DFT results

Formula & Symmetry & System & Method & Remark & Result \\
\hline
MgIrZn$_{2}$ intermetallic & I$\bar{4}$m2 & (100)-oriented surface, 3.8 Å slab & TM & doubtful & near-Fermi-level density of states (DOS, window half-width ≈ 0.2 eV) 0.448 states/eV per atom \\
BaMgPtGe2 & I-4m2 & (100) surface, 4.4 Å film & SG4 & doubtful & near-Fermi-level density of states (DOS, window half-width ≈ 0.2 eV) 0.509 states/eV per atom \\
Hf2Zn & I4/mmm & (100) surface, 11.2 Å film & r²SCAN & - & near-Fermi-level density of states (DOS, window half-width ≈ 0.2 eV) 0.928 states/eV per atom \\
Co$_{2}$Te$_{2}$ClBr & Pmm2 & isolated sheet, 1 ML & r2SCAN+rVV10 & - & near-Fermi-level density of states (DOS, window half-width ≈ 0.2 eV) 0.316 states/eV per atom; electron spin polarization in an energy window around E$_{F}$ 5.86 %; maximum spin magnetic moment on a single atom 0.336 μ_B \\
RuCoNi$_{2}$ intermetallic & R$\bar{3}$m & (11$\bar{2}$0)-oriented surface, 5.1 Å slab & r²SCAN & - & near-Fermi-level density of states (DOS, window half-width ≈ 0.2 eV) 1.287 states/eV per atom; electron spin polarization in an energy window around E$_{F}$ -27.80 %; maximum spin magnetic moment on a single atom 2.085 μ_B \\
CaZn$_{2}$GaAl intermetallic & I$\bar{4}$m2 & - & GGA-PBEsol & - & near-Fermi-level density of states (DOS, window half-width ≈ 0.2 eV) 0.343 states/eV per atom \\
calcium scandium hafnium nitride (CaScHf$_{2}$N$_{4}$) & Imma & (110)-oriented surface, 11.4 Å slab & GGA-PBEsol & - & near-Fermi-level density of states (DOS, window half-width ≈ 0.2 eV) 0.121 states/eV per atom \\
lanthanum rhodium germanide (LaRhGe) & C2/m & - & GGA-PBEsol & - & near-Fermi-level density of states (DOS, window half-width ≈ 0.2 eV) 0.459 states/eV per atom \\